DFT results

Al6InN7 (R-3m)
functional: PET-OMat-S (machine-learned potential)
formation energy: -0.99 eV/atom